Computed values

When Hf3TiSi8 [C222] is calculated with DFT-PBE, the mean bond length at the Hf site for 10-fold coordination is 2.796 angstrom.